DFT results

bare α-Al2O3(0001), surface Al atom (bonded to 3 O, and to F of the adsorbate; 0.5 Å above the adsorbate-free surface's top heavy atom) beside the adsorbed product of the step WF5* → WF4* + F* (earlier: WF6 dissociates at its bond to F), coverage 0.73 per nm² by r2SCAN on r2SCAN+rVV10 geometries (remark: the product may have lower forms) => Q_Bader of Al (ground state) 2.50 e, final-state Bader charge of Al, including the core-hole charge 3.02 e